Computed values

| Formula | Symmetry | Case | Method | Remark | Result | experimental value |
|---|---|---|---|---|---|---|
| Ba$_{3}$InSb$_{2}$O$_{9}$ | P$\bar{3}$m1 | neutral Ba vacancy (V$_{Ba}$) (site 1 of 2), 45-atom cell, chemical potentials of the pure elements | r²SCAN | - | formation energy 5.0 eV | - |
| Hf$_{3}$ZrS$_{4}$Se$_{4}$ | P2/m | neutral Hf vacancy (V$_{Hf}$) (site 2 of 3), 24-atom cell, chemical potentials of the pure elements | rVV10 | - | formation energy 6.3 eV | - |
| ZrPtSe$_{4}$ | C2/m | neutral Pt self-interstitial (Pt$_{i}$), supercell of 36 atoms | r2SCAN+D3(BJ) | - | largest displacement of a host atom 0.267 Å | - |
| HfZrS$_{2}$Se$_{2}$ | P2/m | neutral Hf vacancy (V$_{Hf}$) (next to 2 S and 4 Se), supercell of 24 atoms | r2SCAN+rVV10 | - | calculated largest energy gap near the Fermi level 0.793 eV; calculated HOMO-LUMO energy gap ΔE$_{HL}$ 0.793 eV | - |
| SrAuP | P$\bar{6}$m2 | - | HSE | - | mean density of states in a window of roughly ±0.2 eV centred on E$_{F}$ 0.095 states/eV per atom | - |
| (100)-oriented YbAu$_{2}$Si$_{2}$ surface | I4/mmm | 10.6 Å thick film | SG4 | doubtful: it includes the strain energy of another functional's geometry | surface energy 1.2 J/m^2 | - |
| Hf$_{6}$Zn$_{4}$InPb | I4/mmm | - | DFT-LDA | - | calculated band-gap energy 0.0 eV | - |
| PtPdSe$_{4}$ | C2/m | 2D form, 2 ML | r2SCAN+SOC | - | mean density of states in a window of roughly ±0.2 eV centred on E$_{F}$ 0.216 states/eV per atom | - |
| Sc2FeAl4Ge2 | I4/mmm | (101) surface, 7.8 Å film | DFT-LDA | doubtful: it includes the strain energy of another functional's geometry | surface energy 1.7 J/m^2 | - |
| CdHgMgO$_{3}$ | Cc | - | HSE | doubtful: it includes the strain energy of another functional's geometry | ΔH$_{mix}$ relative to Hg$_{2}$MgO$_{3}$ (Cmc21) and Cd$_{2}$MgO$_{3}$ (Cmc21) -2.656 meV per atom | - |
| (110)-oriented anatase titanium dioxide surface | I4$_{1}$/amd | 6.7 Å thick film | DFT-LDA | - | ionization energy 6.7 eV | TiO2 (anatase, I41/amd): ionisation energy = 7.3 eV (valence band maximum relative to vacuum) |
| (001)-oriented MgRuO$_{4}$ surface | P2/c | 5.0 Å thick film | AM05 | - | mean density of states in a window of roughly ±0.2 eV centred on E$_{F}$ 0.678 states/eV per atom | - |
| (010)-oriented iridium diphosphide surface | P2$_{1}$/c | 11.6 Å thick film | rev-vdW-DF2 | - | ionization energy 5.4 eV | - |
| LiCd$_{2}$AlSe$_{4}$ | I$\bar{4}$ | neutral Li-on-Cd antisite (Li$_{Cd}$) (site 2 of 2), supercell of 40 atoms | WC | - | calculated largest energy gap near the Fermi level 1.732 eV; calculated HOMO-LUMO energy gap ΔE$_{HL}$ 0.000 eV | - |
| La$_{7}$Ir$_{3}$ | P6$_{3}$mc | neutral Ir self-interstitial (Ir$_{i}$), supercell of 40 atoms | BLYP | - | mean density of states in a window of roughly ±0.4 eV centred on E$_{F}$ 1.028 states/eV per atom | - |
| IrRh$_{4}$Al$_{5}$ | P4/mmm | neutral Al vacancy (V$_{Al}$) (site 2 of 3), 40-atom cell, chemical potentials of the pure elements | HSE | doubtful: it includes the strain energy of another functional's geometry | formation energy 2.6 eV | - |
| ZnCdGe$_{2}$N$_{4}$ | Pc | - | evGW0@PBEsol | - | calculated band-gap energy 2.6 eV | - |
| Mg2C3 | C2/m | - | HISS | - | calculated largest energy gap near the Fermi level 2.649 eV; calculated HOMO-LUMO energy gap ΔE$_{HL}$ 2.649 eV | - |
| KSnFI2 | P21/m | sheet, 1 layer | r2SCAN+rVV10 | - | formation enthalpy -1.7 eV atom⁻¹ | - |
| TaW$_{5}$Mo$_{2}$ | I4/mmm | neutral Mo vacancy (V$_{Mo}$), 32-atom cell, chemical potentials of the pure elements | GGA-PBEsol | - | formation energy 4.2 eV | - |
| (110)-oriented Ti$_{3}$Fe$_{4}$Ga surface | P4/mmm | 8.2 Å thick film | r²SCAN | doubtful | net magnetic moment μ 0.5 μ_B/atom | - |
| MgCr$_{6}$P$_{4}$ | P$\bar{6}$m2 | neutral P vacancy (V$_{P}$) (9-fold site), supercell of 33 atoms | PBEsol+DMFT | - | largest long-lived d-shell local moment in the paramagnetic state 0.946 Bohr magnetons; largest equal-time local magnetic moment of any d shell 2.150 Bohr magnetons | - |
| Zr$_{7}$TaC$_{4}$N$_{4}$ | Pm | - | GGA-PBEsol | - | incompressibility 256 GPa | - |
| Ni$_{3}$CuAl$_{4}$ | Im$\bar{3}$m | neutral Al vacancy (V$_{Al}$), supercell of 32 atoms | r²SCAN | - | mean outward displacement of first-shell atoms from the defect site -0.017 Å; largest displacement of a host atom 0.156 Å | - |